At the r²SCAN level, monoclinic mercury cadmium sulfide (Hg2CdS3) (C2) shows an energy above competing phases of 25 meV/atom.
According to r2SCAN+rVV10, hexagonal LiMgC2N (P6_3mc) has a density of 2.23 g/cm³, an energy above competing phases of 205 meV/atom and a cohesive energy of 5.01 eV/atom.
At the r²SCAN level, orthorhombic Nb-Cu-Be compound NbCuBe4 (Cmmm) shows a volume of 10 Å³ per atom.
According to HSE06 with spin-orbit coupling, rhombohedral potassium lutetium bromide (K3LuBr6) (R-3c) has a band gap with spin-orbit coupling in HSE06 of 5.76 eV, a spin splitting at the valence edge in HSE06 of 0.000 meV, a Rashba coefficient of the valence edge in HSE06 of 0.00 eV Å, a spin splitting at the conduction edge in HSE06 of 0.000 meV, a Rashba coefficient of the conduction edge in HSE06 of 0.00 eV Å and a valley splitting of the valence edge in HSE06 of 0.000 meV.
At the r²SCAN level, tetragonal barium iron arsenide (Ba3Fe8As8) (P4/mmm) shows a magnetic moment of 0.0 μB per atom.
According to r²SCAN, trigonal actinium hafnium tantalum oxide (AcHfTaO6) (P312) has a density of 8.41 g/cm³ and a cohesive energy of 7.47 eV/atom.
According to r²SCAN, trigonal Ru-Pt-Al compound RuPt2Al3 (P-3m1) has a formation energy of -0.9 eV per atom.
At the r2SCAN+rVV10 level, trigonal Ti2NCl2 (P-3m1) shows a magnetic moment of 0.0 μB per atom.
At the r²SCAN level, half-Heusler LuPtSb (F-43m) shows a bulk modulus of 115 GPa.
According to r2SCAN+rVV10, monoclinic cesium bismuth oxide (CsBiO2) (C2/c) has a bulk modulus of 27 GPa.
At the r2SCAN+rVV10 level, LiRuO3 (R3c) shows a largest atomic moment of 1.26 μB, a magnetisation of 0.00 T and a lead of parallel spins over the best other order of -224 meV per magnetic atom.
According to r²SCAN, tetragonal EuGeSi (I4_1md) has a bulk modulus of 59 GPa.
At the GGA-PBE level, tetragonal potassium antimony hexafluoride (P4_2/mcm) shows a volume of 18 Å³ per atom.
At the r²SCAN level, trigonal molybdenum hydride (Mo4H3) (P3m1) shows a theoretical band gap of 0.0 eV.
At the r²SCAN level, rhombohedral Mg2H3(BH4) (R-3m) shows a density of 1.23 g/cm³, an energy above competing phases of 69 meV/atom and a cohesive energy of 2.79 eV/atom.
According to HSEsol, defect chalcopyrite zinc indium telluride has a volume of 33 Å³ per atom.
At the PBE+U level, triclinic manganese vanadium oxide (MnV2O5) (P-1) shows a formation energy of -2.4 eV per atom.
According to GGA-PBE, RbCr2Cl5 (P4/mmm) has a largest atomic moment of 2.93 μB, a magnetisation of 0.00 T and a lead of parallel spins over the best other order of -332 meV per magnetic atom.
According to HSE, hexagonal rubidium copper telluride (RbCuTe) (P6_3/mmc) has a theoretical band gap of 1.6 eV.
According to r2SCAN+U, monoclinic cobaltic fluoride (C2/c) has a largest altermagnetic splitting of 0.27 eV, a mean altermagnetic splitting of 0.061 eV and a lead of the best altermagnetic order over the best other of 34.6 meV per magnetic atom.
At the r2SCAN+rVV10 level, orthorhombic NaOH·2H2O (Pmn2_1) shows a volume of 9 Å³ per atom.
According to r²SCAN, CeRu2Ge2 (I4/mmm) has a volume of 18 Å³ per atom.
At the r²SCAN level, ScPdCuSi2 (I-4m2) shows a formation energy of -0.7 eV per atom.
At the r²SCAN level, orthorhombic lead titanium oxide (PbTi2O5) (Ima2) shows a magnetic moment of 0.0 μB per atom.
At the GGA-PBE level, orthorhombic Y-Pd-Ga compound YPd2Ga (Pnma) shows a bulk modulus of 109 GPa.
According to r2SCAN+rVV10, tetragonal anhydrous lithium hydroxide (P4/nmm) has a density of 1.56 g/cm³ and a cohesive energy of 3.93 eV/atom. Experimentally, it has a density of 1.45 g/cm³ (298 K) and a cohesive energy of 1111.1 kJ/mol (298 K).
According to HSE, trigonal Ba-Bi compound Ba3Bi2 (P-3m1) has a theoretical least direct gap of 0.79 eV.
According to r²SCAN, tetragonal ZrCuSiAs (P4/nmm) has a density of 6.63 g/cm³, an energy above competing phases of 14 meV/atom, a cohesive energy of 4.95 eV/atom and a states at Fermi level of 0.16 per eV per atom.
At the r2SCAN+rVV10 level, monoclinic CsBi2BS5 (C2/m) (spin-paired calculation) shows a formation energy of -0.7 eV per atom.
According to r2SCAN with spin-orbit coupling, orthorhombic lead lutetium copper selenide (PbLuCuSe3) (Cmcm) has a spin splitting at the valence edge in r2SCAN of 0.000 meV, a Rashba coefficient of the valence edge in r2SCAN of 0.00 eV Å, a spin splitting at the conduction edge in r2SCAN of 0.000 meV, a Rashba coefficient of the conduction edge in r2SCAN of 0.00 eV Å and a valley splitting of the valence edge in r2SCAN of 0.000 meV.
At the HSE level, tetragonal Sr2GaSbO6 (I4/m) shows a theoretical least direct gap of 3.24 eV.
At the GGA-PBE level, triclinic Be2(H2PO2)3(OH) (P1) shows a volume of 13 Å³ per atom.